DFT results

| Crystal | Symmetry | Method | Result |
|---|---|---|---|
| CaKI2Br | P2_1/m | r2SCAN+rVV10 | formation energy relative to the convex hull 43 meV atom⁻¹; cohesive energy 3.40 eV atom⁻¹; calculated density 3.51 g cm⁻³; formation energy with SOC -1.878 eV atom⁻¹ |
| CsAg2AuS2 | C2/m | r2SCAN+rVV10 shifted to the HSE06 gap | threshold energy for direct absorption of 1 per micrometer 3.15 eV; theoretical excess of the optical onset over the energy gap 0.58 eV; threshold energy for direct absorption of 10 per micrometer 3.30 eV; direct absorption coefficient at 589 nm 0.00 per μm; theoretical maximum power conversion efficiency of a 0.5 μm thick solar cell from direct absorption 2.8 % |
| AgSbF6 | R-3 | DFT-r2SCAN | m_e* (DOS) 0.64 m0; effective density of states in the conduction band at 300 K 1.3e+19 per cm³; energy separation to the next conduction band 4.16 eV; hole effective mass 12 m0; hole DOS mass m_dh 30 m0; N_V (300 K) 4e+21 per cm³ |
| AuCuSe3 | Pnma | DFT-r2SCAN | second-order elastic constant C44 6.5 GPa; second-order elastic constant C55 14.3 GPa; second-order elastic constant C66 27.2 GPa |